Calculated properties

DFT (PBEsol) gives neutral antisite zirconium on the tin sublattice (Zr<sub>Sn</sub>) in ZrAuInSn (No. 47) (vs. pure elements, 32 atoms/cell) an energy of formation of -0.27 eV. PBEsol+DMFT predicts that the Cr_Mn defect in manganese tungstate (P-1) (1 in every 6 substituted) has a largest screened d-shell local moment in the paramagnetic phase of 4.721 μ_B and an instantaneous d-shell moment (maximum over sites) of 4.752 μ_B. DFT-LDA gives ZrTi2VS8 (P-1) an average DOS within approximately ±0.4 eV of the Fermi level of 0.406 states/eV per atom, a spin polarization ratio near the Fermi energy of 53.33 % and a largest atomic spin magnetic moment of 1.137 μ_B. PET-OMat-S (machine-learned potential) gives neutral antisite calcium on the platinum sublattice (Ca<sub>Pt</sub>) (4-fold site) in Ca<sub>2</sub>Pt<sub>3</sub>CuGa<sub>4</sub> (No. 115) (vs. pure elements, 30 atoms/cell) an energy of formation of 2.41 eV. hybrid DFT (HSE06) predicts that NbFeGe (No. 62) has an average DOS within approximately ±0.4 eV of the Fermi level of 0.430 states/eV per atom. TM gives the (100) surface of rutile MgF2 (P42/mnm) (13.9 Å film) an IP of 9.55 eV. hybrid DFT (HSE06) predicts that WSi<sub>2</sub>C<sub>3</sub>(0 1 0) (No. 44) (14.3 Å thick layer) (remark: doubtful: it includes the strain energy of another functional's geometry) has a surface formation energy of 1.32 J/m^2. mBEEF predicts that a (100) film of TaSiP (about 8 Å thick (on the ordered crystal's own axes), with Nb for the outermost Ta) has a work function φ of 4.76 eV. hybrid DFT (HSE06) gives trigonal Na<sub>3</sub>InCl<sub>6</sub> a calculated E<sub>g</sub>^dir of 5.398 eV. optB88-vdW predicts that Hf substituting for Ta (site 3 of 3) in TiTaC2 (P4mm) (1 in 12) has an average DOS within approximately ±0.4 eV of the Fermi level of 0.292 states/eV per atom. DFT (r2SCAN) predicts that Au4Ag3In2 (C2/m) has a cell length a of 9.199 Å, a b-axis lattice constant of 4.156 Å, a lattice parameter c of 8.944 Å, a ρ of 13.56 g/cm³, an average nearest-neighbor distance of 2.915 Å and a β (conventional cell) of 106.2 °. DFT (PBEsol) gives neutral antisite tin on the selenium sublattice (Sn<sub>Se</sub>) in AgSn<sub>2</sub>TeSe<sub>3</sub> (No. 166) (periodic cell with 28 atoms) an average DOS within approximately ±0.4 eV of the Fermi level of 0.339 states/eV per atom. DFT (PBEsol) predicts that lithium incorporated on the aluminum sublattice (Li<sub>Al</sub>) (site 1 of 3) in MnAl<sub>6</sub> (No. 63) (site fraction 1/24) has an average DOS within approximately ±0.4 eV of the Fermi level of 0.425 states/eV per atom. DFT (PBEsol) gives Sr<sub>4</sub>TiRuO<sub>8</sub> (No. 65) a calculated bandgap energy of 0.00 eV. SG4 gives BeZn<sub>3</sub>S<sub>2</sub>Se<sub>2</sub> (No. 160) (remark: doubtful: it includes the strain energy of another functional's geometry) a formation enthalpy of -0.70 eV/atom. DFT-LDA gives a film, in (001) orientation, of Y<sub>5</sub>InTe<sub>4</sub> (slab thickness of about 9 Å, surface indexed in the ordered cell) an average DOS within approximately ±0.2 eV of the Fermi level of 0.449 states/eV per atom. DFT (r2SCAN) predicts that Ga substituting for Cd (site 2 of 2) in Cd2ZnSe3 (P3m1) (1 in 8) has a cell length a of 4.204 Å, a lattice parameter c of 10.44 Å, a ⟨d⟩ from the doped site to its 4 NNs of 2.492 Å and a relative change in mean atomic volume of -0.416 %. r2SCAN+SOC gives neutral antisite scandium on the iridium sublattice (Sc<sub>Ir</sub>) (4-fold site) in Sc<sub>2</sub>Ir<sub>5</sub>B<sub>2</sub>Si (No. 127) (periodic cell with 40 atoms) an average DOS within approximately ±0.4 eV of the Fermi level of 0.265 states/eV per atom. hybrid DFT (HSE06) gives the (100) surface of WTi3C4 (I4/mmm) (6.4 Å film) a calculated bandgap energy of 0.00 eV. DFT (PBEsol) predicts that MnPt<sub>2</sub>Al(1 1 0) (No. 123) (16.1 Å thick layer) (remark: not the ground state) has a work function φ of 4.76 eV. HISS predicts that zirconium incorporated on the lanthanum sublattice (Zr<sub>La</sub>) in LaCo<sub>4</sub>Al (No. 187) (site fraction 1/6) has an average DOS within approximately ±0.4 eV of the Fermi level of 0.382 states/eV per atom, a spin polarization ratio near the Fermi energy of -2.67 %, a total magnetization of the cell of 39.25 μ_B and a largest atomic spin magnetic moment of 1.952 μ_B. DFT (r2SCAN) gives Pb2SeTe (P2/m) a volume per atom of 32.1 A^3/atom. MACE-MPA-0 (machine-learned potential) gives Nb<sub>4</sub>Ru (No. 12) a volume per atom of 17.1 A^3/atom. DFT (r2SCAN) gives Si substituting for Sb in Li2BiSbTe4 (P2/m) (1 in 4) a cell length a of 7.509 Å, a b-axis lattice constant of 4.335 Å, a lattice parameter c of 7.499 Å, a ⟨d⟩ from the doped site to its 6 NNs of 2.896 Å and a relative change in mean atomic volume of -1.858 %.